First-principles data

V3Ag2 [Fmmm]
functional: DFT-LDA
near-Fermi-level density of states (DOS, window half-width ≈ 0.4 eV): 0.838 states/eV per atom

In2S3 [R-3c], -3% biaxial strain in the (11-20) plane
functional: DFT-LDA
calculated Eg: 0.42 eV
experiment: unstrained In2S3 (β, I41/amd): band gap = 2.1 eV (indirect)

Sc2GaN3 [Immm]
functional: hybrid DFT (HSE06)
calculated minimum direct band gap: 2.830 eV

Cd6S5Se [P31m]
functional: DFT (PBEsol)
ΔHf: -0.63 eV/atom

4H-SiC
functional: HLE17
calculated Eg: 3.09 eV
experiment: band gap = 3.26 eV (4H, indirect)

ScBrI2 [Cm]
functional: r²SCAN+D3(BJ)
average volume per atom: 42.8 Å³/atom

BaYSe2F [P4/mmm]
functional: PBEsol0
calculated Eg: 3.06 eV

AlNbO4 [F-43m], at 6 GPa
functional: DFT (PBEsol)
remark: without LO-TO splitting
highest phonon wavenumber at q = 0 (without LO–TO splitting): 1114 cm^-1

B5N2Sb2As [Cm]
functional: DFT (r2SCAN)
ρ: 5.654 g/cm³
average nearest-neighbor distance: 1.808 Å
cell parameter a: 16.41 Å
length of lattice vector b: 3.240 Å
unit-cell parameter c: 4.603 Å
lattice angle β of the conventional cell: 106.0 °

PbTiO3 [P21/m], -3% biaxial strain in the (100) plane
functional: r²SCAN-L
calculated Eg: 2.97 eV

MoAs [P-6m2], on the lattice of MoP
functional: DFT (PBEsol)
lowest ω_opt(Γ) (< 0 if imaginary): 342.0 cm^-1

Ca2AuIn3 [Cm]
functional: PET-OMat-S (machine-learned potential)
ΔHf: -0.55 eV/atom

SiGeO4 [P2/c]
functional: DD-PBE0
calculated minimum direct band gap: 6.477 eV

NaCa2CsCl6 [R3]
functional: DFT (PBEsol)
static k value: 8.4

NbB2 [P63/mmc]
functional: PBEsol+DMFT
largest local d moment surviving at long times in the paramagnet: 0.000 μB
maximum instantaneous local moment of a d shell: 1.678 μB
m*/m_band: 1.062

Ca3S2Te [P-3m1], -1.5% biaxial strain in the (0001) plane
functional: PET-OMat-S (machine-learned potential)
lowest ω_opt(Γ) (< 0 if imaginary): 90.19 cm^-1
lattice thermal conductivity (κxx + κyy + κzz)/3 at 300 K: 5.280 W/(m·K)
κL (⊥ c, 300 K): 5.803 W/(m·K)
c-axis phonon thermal conductivity κph at T = 300 K: 4.233 W/(m·K)
average κL at 300 K (isotopically pure): 5.437 W/(m·K)